Calculated properties

With DFT-LDA, we obtain for Sn2Te3 (R-3m) an enthalpy of formation of -0.19 eV atom⁻¹.